Simulation summary

Compound & Case & Functional & Ground-state partial charge on Cu from Bader analysis [e] & Bader charge on Cu in the core-hole state, including the charge of the hole [e] \\
\hline
clean Cu(111) surface & surface Cu atom (bonded to 9 Cu, and to O of the adsorbate; 0.2 Å above the adsorbate-free surface's top heavy atom) beside intact adsorbed AlMe2(OiPr), coverage 0.67 × 10¹⁴ cm⁻² & r²SCAN on r²SCAN+rVV10 geometries & 0.20 & 0.70 \\